monoclinic Cd$_2$Si$_2$AsP$_3$ (C2, #5), (100) surface plane, outermost layer a half layer of AsP, subsurface CdSi, from the bulk band edges / r2SCAN / ionization potential 5.67 eV